Within r²SCAN+U+rVV10, KMnBr3 in #62 is found to have a net moment of 0.00 μB per atom.
Cd2SiO4 in Pnma was studied in DFT-HSE06, where its net moment equals 0.00 μB per atom.